Simulation summary

Compound	System	Method	Remark	Result
Ga dangling bond (backed by two As and one O) with added NH2 near the interface of Al2O3 on cation-terminated In0.5Ga0.5As(001)	depth 0.3 Å in In₀.₅Ga₀.₅As from interface 2, between its lower cation-terminated (001) face and Al₂O₃	r²SCAN	one site in one model; the site was built around H, so may be tight; a lower structure may be missing; the passivant also bonds to other atoms; not checked against measurements	binding energy (positive if bound) relative to a free NH2 radical (charge 0 before and after) 3.42 eV; binding energy (positive if bound) relative to a free NH2 radical (Fermi level at the VBM of In0.5Ga0.5As) 2.55 eV; binding energy (positive if bound) relative to a free NH2 radical (Fermi level at mid-gap of In0.5Ga0.5As) 2.65 eV; binding energy (positive if bound) relative to a free NH2 radical (Fermi level at the CBM of In0.5Ga0.5As) 2.75 eV
C dangling bond (backed by three C, a C on a Si site of the top layer) with added NH2 near the interface of SiO2 on the polar faces of 4H-SiC (model 4)	1.1 Å from the SiO₂/4H-SiC(0001) Si-face interface (interface 1), on the 4H-SiC side	r²SCAN	one site in one model; the site was built around H, so may be tight; a lower structure may be missing; the defect moves or rebonds away from this site; its depth differs with its charge; not checked against measurements	binding energy (positive if bound) relative to a free NH2 radical (charge +1 before and after) 2.50 eV; binding energy (positive if bound) relative to a free NH2 radical (Fermi level at the VBM of 4H-SiC) 2.50 eV
Ge dangling bond (backed by three O) with added NH2 near the interface of GeO2 on Ge(001)	a-GeO₂ side of interface 2, d = 3.6 Å	r²SCAN	one site in one model; a nearby site is lower; a lower state of another sort isn't counted; the site was built around H, so may be tight; a lower structure may be missing; not checked against measurements	binding energy (positive if bound) relative to a free NH2 radical (charge 0 before and after) 3.56 eV; binding energy (positive if bound) relative to a free NH2 radical (Fermi level at the VBM of Ge) 3.56 eV; binding energy (positive if bound) relative to a free NH2 radical (Fermi level at mid-gap of Ge) 3.56 eV; binding energy (positive if bound) relative to a free NH2 radical (Fermi level at the CBM of Ge) 3.56 eV